Formula	Method	Remark	Result
interface of InAsP (P content 18.75%) with InAsP (P content 6.25%) grown on InP₀.₈₁₂₅Sb₀.₁₈₇₅(001)	HSE06+SOC	-	CBM of InAs₀.₉₃₇₅P₀.₀₆₂₅ relative to InAs₀.₈₁₂₅P₀.₁₈₇₅ -0.058 eV; VBM of InAs₀.₈₁₂₅P₀.₁₈₇₅ relative to InAs₀.₉₃₇₅P₀.₀₆₂₅ -0.064 eV; calculated band gap Eg of InAs₀.₈₁₂₅P₀.₁₈₇₅ 0.493 eV; calculated band gap Eg of InAs₀.₉₃₇₅P₀.₀₆₂₅ 0.370 eV
interface of InAlSb (In content 37.5%) with InAsSb (Sb content 43.75%) grown on In₀.₅₆₂₅Ga₀.₄₃₇₅Sb(001)	HSE06+SOC	a layer has next to no gap	CBM of InAs₀.₅₆₂₅Sb₀.₄₃₇₅ relative to In₀.₃₇₅Al₀.₆₂₅Sb -1.179 eV; VBM of In₀.₃₇₅Al₀.₆₂₅Sb relative to InAs₀.₅₆₂₅Sb₀.₄₃₇₅ -0.023 eV; calculated band gap Eg of In₀.₃₇₅Al₀.₆₂₅Sb 1.148 eV; calculated band gap Eg of InAs₀.₅₆₂₅Sb₀.₄₃₇₅ -0.053 eV
interface of In₀.₃₁₂₅Ga₀.₆₈₇₅As₀.₅P₀.₅ with InAsP (P content 75%) grown on InP(110)	HSE06+SOC	-	CBM of InAs₀.₂₅P₀.₇₅ relative to In₀.₃₁₂₅Ga₀.₆₈₇₅As₀.₅P₀.₅ 0.119 eV; VBM of In₀.₃₁₂₅Ga₀.₆₈₇₅As₀.₅P₀.₅ relative to InAs₀.₂₅P₀.₇₅ 0.218 eV; calculated band gap Eg of In₀.₃₁₂₅Ga₀.₆₈₇₅As₀.₅P₀.₅ 0.777 eV; calculated band gap Eg of InAs₀.₂₅P₀.₇₅ 1.114 eV
In0.0625Ga0.9375As0.6875Sb0.3125/Hg0.5Zn0.5Se on InP(110)	HSE06+SOC	this method failed a lab check: barrier for electrons	CBM of Hg₀.₅Zn₀.₅Se relative to In₀.₀₆₂₅Ga₀.₉₃₇₅As₀.₆₈₇₅Sb₀.₃₁₂₅ -0.501 eV
interface of GaAs₀.₀₆₂₅P₀.₃₇₅Sb₀.₅₆₂₅ with ZnCdS (Zn content 12.5%) grown on InP(110)	HSE06+SOC	this method failed a lab check: barrier for electrons	CBM of Zn₀.₁₂₅Cd₀.₈₇₅S relative to GaAs₀.₀₆₂₅P₀.₃₇₅Sb₀.₅₆₂₅ -0.562 eV
interface of In₀.₅Al₀.₁₈₇₅Ga₀.₃₁₂₅Sb with InSb grown on In₀.₈₇₅Al₀.₁₂₅Sb(001)	HSE06+SOC	-	CBM of InSb relative to In₀.₅Al₀.₁₈₇₅Ga₀.₃₁₂₅Sb -0.103 eV; VBM of In₀.₅Al₀.₁₈₇₅Ga₀.₃₁₂₅Sb relative to InSb -0.012 eV; calculated band gap Eg of In₀.₅Al₀.₁₈₇₅Ga₀.₃₁₂₅Sb 0.215 eV; calculated band gap Eg of InSb 0.099 eV
interface of Ge with ZnSTe (Te content 25%) grown on GaAs(110)	HSE06+SOC	this method failed a lab check: barrier for electrons	CBM of ZnS₀.₇₅Te₀.₂₅ relative to Ge 0.041 eV
Ge/Zn0.375Cd0.625S0.625Se0.375 on GaAs(110)	HSE06+SOC	this method failed a lab check: barrier for electrons	CBM of Zn₀.₃₇₅Cd₀.₆₂₅S₀.₆₂₅Se₀.₃₇₅ relative to Ge -0.323 eV